Calculated properties

Within SevenNet-l3i5 (machine-learned potential), NaTaN2 (space group R-3m) is found to have a formation enthalpy of -0.95 eV/atom.
Within DFT (LDA), Cr3Si-type V3Pt is found to have a formation enthalpy of -0.46 eV/atom.
Within DFT-PBEsol, ZrTaGe2 (space group P4/mmm) is found to have a formation enthalpy of -0.37 eV/atom.
Within DFT-PBEsol, LiScS2 (space group R-3m) is found to have a formation enthalpy of -1.85 eV/atom.
Within DFT-PBEsol, Sb3AlP4 (space group P-4m2) is found to have a formation enthalpy of 0.21 eV/atom.
Within DFT-PBE, Hf2CP (space group P-3m1) is found to have a formation enthalpy of -0.93 eV/atom.
HfVNbN3 (space group I4mm) was studied in PBE+rVV10L (remark: doubtful: it includes the strain energy of another functional's geometry), where its formation enthalpy equals -1.34 eV/atom.
NbSiC2 (space group P3m1) was studied in MACE-MPA-0 (machine-learned potential), where its formation enthalpy equals 0.07 eV/atom.